First-principles data

According to rev-vdW-DF2, PbGeO2 (Cm) (at 2 GPa) has a lattice constant a of 4.904 Å, a b-axis lattice constant of 4.796 Å, a cell length c of 11.21 Å, a ρ_calc of 7.866 g/cm3, an average nearest-neighbour interatomic distance of 2.004 Å and a minimum first-shell distance around Ge of 1.908 Å.

At the AM05 level, Ba3SnTi2O9 (P4/mmm) (at 8 GPa) shows a calculated lowest direct band-gap energy E_dir of 1.944 eV.

At the PET-MAD-S 1.6 (machine-learned potential) level, TiV2N3 (I4/mmm) shows an enthalpy of formation of -1.5 eV atom⁻¹.

At the PBE level, PbGe (F-43m) (+0.75% biaxial strain in the (110) plane) shows a near-Fermi-level density of states (DOS, window half-width ≈ 0.2 eV) of 0.199 states/eV per atom, an average vF of 7.698 10⁵ m/s, a strain energy of 0.757 meV atom⁻¹ and a mean biaxial stress (tension positive) of 0.555 GPa.